First-principles data

| Crystal | Space group | Case | Theory | Remark | Specific surface energy [J m-2] |
|---|---|---|---|---|---|
| RuIr5 | P4/mmm | (110)-oriented surface, 5.7 Å film | PBEsol | - | 3.39 |
| Zr3TaSi2 | Fmm2 | (110)-oriented surface, 11.3 Å film | PET-MAD-S 1.6 (machine-learned potential) | - | 2.25 |
| RuRh5Al6 | Immm | (001)-oriented surface, 18.9 Å film | optB88-vdW | doubtful: it includes the strain energy of another functional's geometry | 2.16 |
| barium chromate(VI) | Cmcm | (001)-oriented surface, 15.9 Å film | PBEsol | - | 0.23 |
| MgScGa | P6_3/mmc | (10-10)-oriented surface, 16.4 Å film | r2SCAN | - | 1.67 |
| CaLaZn | I4mm | (100)-oriented surface, 7.2 Å film | HSE06 | doubtful: it includes the strain energy of another functional's geometry | 0.80 |
| ScRhCu2 | I4/mmm | (100)-oriented surface, 3.7 Å film | LDA | - | 2.22 |
| K2RuCl4Br2 | I4/mmm | (101)-oriented surface, 11.4 Å film | r2SCAN | - | 0.06 |
| KMoPO5Cl | P4/nmm | (100)-oriented surface, 12.9 Å film | r²SCAN+rVV10 | - | 0.55 |
| BaRh2In | R-3m | (11-20) surface, 11.5 Å film | HISS | doubtful: it includes the strain energy of another functional's geometry | 0.93 |
| Fe2AlSi | P4/mmm | (110)-oriented surface, 15.7 Å film | optB86b-vdW | doubtful: it includes the strain energy of another functional's geometry | 2.53 |
| orthorhombic perovskite lanthanum vanadium trioxide | - | (100)-oriented surface, 8.2 Å film | PET-OMat-S (machine-learned potential) | not the ground state | 1.10 |
| ordered PbS0.8Te0.2 | Immm | (001)-oriented surface, 10.6 Å film | r²SCAN+rVV10+SOC | doubtful: it includes the strain energy of another functional's geometry | 0.58 |
| FrSeO2F | P2_1/m | (010)-oriented surface, 16.5 Å film | PBEsol | doubtful: the cell isn't fully relaxed | 0.18 |
| BaPd2InAl | P4/nmm | (100)-oriented surface, 9.1 Å film | WC | doubtful: it includes the strain energy of another functional's geometry | 0.93 |
| BaSrIrGa | R3m | (11-20)-oriented surface, 4.3 Å film | r2SCAN | - | 0.53 |
| CoPtNi5 | R3m | (11-20) surface, 6.4 Å film | PET-OMat-S (machine-learned potential) | - | 2.24 |
| Cd2HgTe3 | Pmn21 | (100) surface, 9.2 Å film | PBEsol | - | 0.23 |
| Cu2RhSe4 | P2/m | (001)-oriented surface, 11.4 Å film | PET-OMat-S (machine-learned potential) | - | 0.43 |
| Hf4VC5 | I4/mmm | (110)-oriented surface, 9.1 Å film | PBEsol | - | 1.67 |
| RuNbO4 | P-42_1m | (001)-oriented surface, 11.5 Å film | SevenNet-0 (machine-learned potential) | - | 1.55 |
| CoAg2Cu2 | I4/mmm | (001) surface, 9.0 Å film | GAM | doubtful: it includes the strain energy of another functional's geometry | 0.66 |
| YNbSi | I4/mmm | (100)-oriented surface, 3.9 Å film | PBEsol | - | 1.90 |
| Fe2CoNi2 | R-3m | (10-11)-oriented surface, 6.4 Å film | PET-OMat-S (machine-learned potential) | - | 2.41 |
| Na6AsBi | P-6m2 | (11-20) surface, 13.1 Å film | PET-MAD-S 1.6 (machine-learned potential) | - | 0.40 |
| ScAuGa | P6_3/mmc | (11-20)-oriented surface, 6.6 Å film | LDA | doubtful: it includes the strain energy of another functional's geometry | 1.92 |
| IrPtGe2 | P2_1/m | (010)-oriented surface, 5.5 Å film | r²SCAN+SOC | doubtful: it includes the strain energy of another functional's geometry | 1.60 |
| Ir4CoAl5 | P4/mmm | (110)-oriented surface, 4.2 Å film | r2SCAN | - | 2.31 |
| Nb2NiAl3 | P6_3/mmc | (10-10)-oriented surface, 13.3 Å film | HSE06 | doubtful: it includes the strain energy of another functional's geometry | 2.30 |
| Mo6Cr7 | R-3m | (10-11)-oriented surface, 4.1 Å film | mBEEF | doubtful: it includes the strain energy of another functional's geometry | 2.87 |
| La2AlSi | P21/m | (010) surface, 12.2 Å film | PET-MAD-S 1.6 (machine-learned potential) | - | 1.06 |
| ordered Rb0.2Na0.8I | C2/m | (100)-oriented surface, 13.4 Å film | r2SCAN | - | 0.21 |